Simulation summary

Q: What does LAK on r²SCAN geometries give for a Ga atom (neighbours O at 1.86, 1.87, 1.97 and 2.01 Å; H at 1.69 Å; nearest metal Ga at 2.94 Å; 1.69 Å from the defect) at an O vacancy holding one H (charge 0; as H on metal; the missing O was bonded to 3 Ga; nearest metals Ga at 1.6 Å, Ga at 2.0 Å, Ga at 2.1 Å, Ga at 3.3 Å and Ga at 3.4 Å) in Ga2O3 in the amorphous phase (remark: not checked against measurements; a learned potential made the glass; the isotropic part lacks core polarization; this form is never the stable one in HSE06)?
A: The ⁶⁹Ga Fermi-contact hyperfine constant is 747 MHz, the ⁶⁹Ga hyperfine tensor principal component with the smallest absolute value is 716 MHz, the intermediate-magnitude principal value of the ⁶⁹Ga hyperfine tensor is 718 MHz and the principal value of A(⁶⁹Ga) with the largest magnitude is 807 MHz.

Task: estimate the r²SCAN with spin–orbit coupling result for HfOs2 in P63/mmc (r2SCAN structure).
Answer: average carrier speed at the Fermi level 2.53 ×10⁵ m/s

Q: What does LC-ωPBE-D3(BJ)/SMD//B3LYP-D4 give for Hf–O bond cleavage by HCl in the hafnium silicate cluster model HfF3-OSi(OH)3 in aqueous solution (3 additional H2O treated explicitly, pre-associated etchant at 1 mol dm⁻³, initial addition of the new group to the metal as an alternative to the lowest route found) (remark: this method missed its lab check; the metal has fewer neighbors than in many solids, so may react far more easily than its film; the metal may hold too few waters; ωB97M-V's barriers on metals are below measured ones; forms with a further bridge, which can be much lower, were left out)?
A: The effective activation Gibbs energy at 25 °C (maximum rise above the lowest preceding minimum, reactants included) is 41.1 kJ mol⁻¹.

Task: estimate the r²SCAN ΔSCF result for a Hf atom (bonded to 5 O at 2.06 to 2.28 Å, 1 F at 2.10 Å and 1 N at 2.45 Å; bonded to the added F; 2.6 Å into the monoclinic HfO2(010) from the electrode's outer plane) at F on O's site (2.1 Å into the monoclinic HfO2(010) from the electrode's outer plane) in a stack of monoclinic HfO2(010) between TiN(001) electrodes (remark: atoms' shifts narrowly missed their lab check; one small model of the interface; the stack has a lower, rebuilt form; includes a wider rearrangement of the stack; atoms move off their sites; a final state screened by an electron from the metal, up to 1 eV under the poorly screened one; the oxide's binding energies are probably too high).
Answer: Hf 4f chemical shift with respect to HfF4 vapour (solid's binding energy from the Fermi level, vapour's from the vacuum level) -8.07 eV

Task: estimate the optB88-vdW//rev-vdW-DF2 result for COOH adsorbed on Si-terminated MnP-type RhSi(011) (axes b < a < c) (remark: the same calculation in rev-vdW-DF2 missed its lab check).
Answer: formation energy w.r.t. H2O(g) + CH4(g) + H2(g) 1.08 eV

Q: What does r²SCAN give for a S vacancy defect in sphalerite (ZnS) (lowest-energy structure taken separately for each charge) (remark: not checked against measurements)?
A: The ΔV_rel (q = +2, EF = EV) is 21.3 Å3, the defect relaxation volume in charge state +2 at EF = E_CBM is 40.0 Å3, the sensitivity of the defect formation energy to biaxial tensile strain in the (001) plane, charge state +2, electron chemical potential at the VBM is -84 meV/% and the formation energy change per unit tensile strain under [110] uniaxial stress, q = +2, EF at the valence band maximum is -43 meV/%.

Task: estimate the RPBE result for Cu substituting for Al at the coincidence interface of Al-terminated θ-CuAl2(001) with O-terminated α-quartz SiO2(0001) (one antisite atom per 1.08 nm², matched at 3:5 surface cells, rotated by 15°, SiO2 strained by 3.5% and -0.4%) (remark: the same calculation in r2SCAN missed its lab check; an idealized interface, with no sites tried inside the SiO2; the partner has distorted; a lower structure may exist; the conductor would break within itself first; the fracture surfaces are metastable; the bare oxygen-rich face may have a lower form).
Answer: Rice–Wang ΔW_sep per antisite atom, antisite on the CuAl2 fracture surface (negative = embrittling) 0.19 eV

Q: What does HSE give for C at a substitutional site next to F in an interstitial position in Si (lowest-energy structure taken separately for each charge)?
A: The P_min (q = -1, EF at VBM), lowest principal value of the elastic dipole tensor Pij (P > 0 for expansion) is -11.9 eV, the intermediate principal value of the elastic dipole tensor (positive = expansive) for charge state -1, Fermi level at the VBM is -11.4 eV and the P_max(q = -1, EF = E_VBM), largest eigenvalue of the elastic dipole tensor (positive = expansion) is -10.7 eV.

Task: estimate the transition-state theory on ωB97M-V//r²SCAN+rVV10 result for the reaction O-H* + Zr(NMe2)4 → O-Zr(NMe2)3* + HNMe2 (Zr(NMe2)4 = tetrakis(dimethylamido)zirconium) at a full inhibitor layer of (dimethylamino)trimethylsilane (bound by SiMe3(NMe2) + H* → SiC3H9* + C2H7N; 2.8 per nm²) on a-SiO2 (4.1 OH/nm²) (1.45 nm² supercell, gas pressure 10 Pa) (remark: not checked against measurements; one patch of a glass that a learned potential made; the slab has a lower form; with estimated vibrations).
Answer: Arrhenius activation energy of the surface reaction starting from the adsorbed state at 250 °C 1.47 eV, log10 k_fwd (k_fwd in s⁻¹, adsorbed reactant) at 250 °C -5.5, log10 of the backward rate constant (s⁻¹) at 250 °C 2.5 and log10 of the reaction probability per impingement at T = 250 °C -17.0

Task: estimate the RPBE//r²SCAN+rVV10 result for the etch step HF(g) → F (on 2 Cu) + H (on 3 Cu) (HF breaking its H-F bond) on clean Cu(110) surface (periodic surface cell, 1.08 nm² in area) (remark: not checked against measurements).
Answer: intrinsic barrier from the adsorbed state 0.59 eV, energy of the transition state relative to the isolated reactants 0.60 eV and activation energy of the reverse reaction 0.83 eV

Q: What does transition-state theory on optB88-vdW//r²SCAN+rVV10 give for the reaction [C4H3N]H* + MoCl5 → [C4H3N]MoCl4* + HCl at a full inhibitor layer of pyrrole (bound by pyrrole → C4H4N* + ½ H2; 4.7 per nm²) on bare W(110) (1.48 nm² cell, gas at 10 Pa) (remark: not checked against measurements; each molecule is taken to wait as the bound ion; from a constrained structure, not a true saddle; the adsorbed precursor is ionized, so this holds only at about one per cell; with estimated vibrations)?
A: The Arrhenius activation energy of the surface reaction starting from the adsorbed state at 400 °C is 1.31 eV and the log10 k_fwd (k_fwd in s⁻¹, adsorbed reactant) at 400 °C is 1.6.

Task: estimate the ωB97M-V/C-PCM//B3LYP-D4 result for the aqueous cleavage of the Zn-O bond of Zn(OH)(H2O)2-OIn(OH)2(H2O) (a cluster model of an oxide of In, Ga, Zn or Sn, such as IGZO or ITO) by oxalic acid (3 additional explicit water molecules, 1 M etchant, pathway in which the metal first binds the incoming group) (remark: this method missed its lab check; no saddle was found, so a constrained structure stands in for it; includes the metal's uptake of water; the metal may hold too few waters; forms with a further bridge, which can be much lower, were left out).
Answer: ΔG(TS3, Zn–O cleavage) vs. separated reactants at 25 °C -48.6 kJ mol⁻¹

Task: estimate the r²SCAN ΔSCF on r²SCAN+rVV10 geometries result for a C atom (bonded to H and 2 C) of intact adsorbed hexafluoroacetylacetone (enol) on hydroxyl-covered monoclinic HfO2(-111) with OH densities of 2.3 nm⁻² (terminal) and 2.3 nm⁻² (bridging) (adsorption density 0.76 nm⁻²) (remark: not checked against measurements; at best metastable, as a reacted form is lower; a bond of the surface opens).
Answer: C 1s XPS chemical shift with respect to gaseous hfacH (C bonded to H and 2 C) -2.14 eV, initial-state part of the C 1s shift (relative to C bonded to H and 2 C in gaseous Hhfac) -0.66 eV and final-state (screening) part of the C 1s shift (relative to C bonded to H and 2 C in gaseous Hhfac) -1.48 eV

Q: What does r²SCAN give for a Ga atom (bonded to 4 O; 3.85 Å from the defect) at an O vacancy (charge +2; the missing O was bonded to 1 In, 1 Ga and 1 Zn; nearest metals Zn at 2.0 Å, In at 2.3 Å, Ga at 2.5 Å, Zn at 3.1 Å and In at 3.3 Å) in amorphous InGaZnO4 (cooled at 270 K/ps) (remark: not checked against measurements; a learned potential made the glass; without the cell's charged background, about 0.2 eV higher per unit of positive charge; with the core hole its sign may differ)?
A: The initial-state Ga 1s core-level shift (CLS) from the mean Ga binding energy in the defect-free film is 0.39 eV and the initial-state Ga 1s core-level shift (CLS) from the same atom's binding energy in the pristine structure is 0.19 eV.

Task: estimate the r²SCAN-D4//ωB97X-D3(BJ) result for an intermediate of the gas-phase ligand exchange TiBr4 + Al(N(CH3)2)3 → Ti(N(CH3)2)Br3 + Al(N(CH3)2)2Br (singlet, with both the old and the new bonds) (remark: not checked against measurements).
Answer: ΔH(298 K) relative to separated reactants -104.3 kJ mol⁻¹

Task: estimate the rev-vdW-DF2 result for SiH3SiH2SiH2* → SiH2SiH2* + SiH3* on the Si-terminated ZrSi2(021) surface (c < a < b) (remark: not checked against measurements).
Answer: reaction energy with each species adsorbed separately -1.63 eV

Task: estimate the scalar-relativistic r²SCAN result for an isolated neutral Cl–Mn atom pair (energetically most favorable electronic state identified).
Answer: excitation energy from the lowest to the next electron configuration found at 1.6 Å 0.63 eV, excitation energy from the lowest to the next electron configuration found at 1.8 Å 0.13 eV and excitation energy from the lowest to the next electron configuration found at 2 Å 0.57 eV

Q: What does r²SCAN molecular dynamics give for the recoil ejection of N from the surface of clean GaN(10-10) surface (kick 50° from the outward normal at a random open azimuth to the N atom, which has 3 N-Ga bonds to the surface and is outermost, 0.99 nm² cell at 0 K, one trajectory after a recoil of 8.592 eV)?
A: The N restoring force (t = 7.93 fs) is 0.39 eV/Å, the N restoring force (t = 15.35 fs) is 3.56 eV/Å, the N restoring force (t = 25.76 fs) is 1.36 eV/Å, the N restoring force (t = 36.53 fs) is 0.87 eV/Å, the N restoring force (t = 52 fs) is 0.64 eV/Å and the N restoring force (t = 69.11 fs) is 0.31 eV/Å.

Q: What does DD-PBE0 on HSE06 geometries give for a Ga-for-Hf substitution in HfZrO4 in Pc, monoclinic (polar orthorhombic phase, Hf and Zr in alternate (001) planes, charge +1, spin 1, about C1 symmetry, nucleus: O with 1 Ga at 2.01 Å, 1 Zr at 2.35 Å and 1 Hf at 2.47 Å, with the most spin) (remark: a lower, rearranged state exists)?
A: The Fermi contact hyperfine coupling a_iso of ¹⁷O is -25.0 MHz, the ¹⁷O anisotropic hfi parameter (A∥ − a)/2 is -63.5 MHz, the ¹⁷O quadrupole coupling constant is -13.4 MHz and the net unpaired spin inside the atomic Voronoi polyhedron is 0.876 electrons.

Task: estimate the HSE06 on r²SCAN+rVV10 geometries result for SnS-structured monolayer SnTe (+2% uniaxial armchair strain, no in-plane Poisson relaxation, optimization started from the polar phase) (remark: not checked against measurements).
Answer: valence band maximum relative to the vacuum above (at 0.80 of the way from Γ to X) -4.403 eV and conduction band minimum at 0.83 of the way along Γ–Y relative to the top vacuum level -3.219 eV

Q: What does RPBE give for SiC in F-43m, cubic ((111)[1-10] shear loading, all other σij = 0)?
A: The true (Cauchy) shear stress when sheared by 1.4% is 2.10 GPa, the true (Cauchy) shear stress when sheared by 3.5% is 5.23 GPa, the true (Cauchy) shear stress when sheared by 7% is 10.2 GPa, the true (Cauchy) shear stress when sheared by 10.5% is 14.9 GPa, the true (Cauchy) shear stress when sheared by 14% is 19.0 GPa and the true (Cauchy) shear stress when sheared by 17.5% is 22.5 GPa.

Q: What does r²SCAN+rVV10 give for an MFM capacitor at 0 V (ferroelectric: Pca21 Hf0.5Zr0.5O2 (001), both electrodes: Si-terminated MoSi2 (001)) (8 cation planes thick, ordered alloy, tetragonal MoSi2 strained to fit the film, abrupt single-domain model, polarization counted from cubic fluorite, polarized from bottom to top, with one O moved from the film's outermost layer into the electrode at the top interface, one per 53 Å², neutral cell, planes counted from the interface that the polarization points away from) (remark: not checked against measurements)?
A: The Fermi-level density of states of cation layer 7 is 0.0034 per eV per cation and the Fermi-level density of states of cation layer 8 is 0.043 per eV per cation.

Task: estimate the r²SCAN+rVV10//rev-vdW-DF2 result for the dissociation of adsorbed CNH2 into adsorbed CNH and H on Mo(111) (remark: the same calculation in rev-vdW-DF2 missed its lab check).
Answer: energy barrier for the surface reaction from the adsorbed initial state 0.97 eV

Task: estimate the RPBE//r²SCAN+rVV10 result for the reaction Br* + H* → HBr(g) (recombinative desorption) at neighbouring atoms of two dimers in one row (Si-Br and Ge-H) on otherwise H-covered Si(001)-2×1 (2.36 nm² cell) (remark: not checked against measurements).
Answer: reaction energy to the separated products 2.44 eV